DFT results

GaAlSe3 (R-3c) by PBE → theoretical electronic band gap 0.00 eV
ordered Sn0.2Si0.8C (P3m1) by PBE0@PBE → theoretical electronic band gap 2.32 eV
Co3NiSi8 (C2/m), under uniaxial strain of -1.2% in the [001] direction by PBEsol → theoretical electronic band gap 0.00 eV
HfNbO4 (R-3m), -3% (0001) biaxial strain, out-of-plane dimension fixed by PBE → theoretical electronic band gap 0.00 eV